DFT results

r2SCAN predicts that the (0001) Ca$_{5}$Ta$_{4}$O$_{15}$ surface (P$\bar{3}$c1) has an IP of 5.7 eV.

r²SCAN+rVV10 predicts that the (10$\bar{1}$4) CaHfN$_{2}$ surface (R$\bar{3}$m) has an IP of 3.5 eV.

r2SCAN predicts that the (010) AgCuHgSiS$_{4}$ surface (Pc) has an IP of 5.4 eV.

r2SCAN predicts that the (10-1) surface of Na3BiO4 (P2/c) has an IP of 5.5 eV.

r2SCAN predicts that a (010) slab of parsonsite (Pb$_{2}$UO$_{2}$(PO$_{4}$)$_{2}$) has an IP of 6.8 eV.

r²SCAN+rVV10 gives the (101) SrPrCuSe$_{3}$ surface (Pnma) (remark: 4f levels left out) an IP of 4.9 eV.

r²SCAN+rVV10 predicts that the (11$\bar{1}$) SbNS$_{2}$F$_{6}$ surface (C2/m) has an IP of 8.4 eV.

r²SCAN+rVV10 predicts that the (10-11) surface of S (R-3) has an IP of 5.9 eV.